Crystal  Symmetry  Functional  Result
Ta3NbGa2C2  P3m1  DFT (r2SCAN)  interband part of Im ε(ω) at a photon energy of 3 eV 18; interband part of Im ε(ω) at a photon energy of 5 eV 9.7
TlInCl2  Amm2  hybrid DFT (HSE06)  theoretical energy band gap 2.0 eV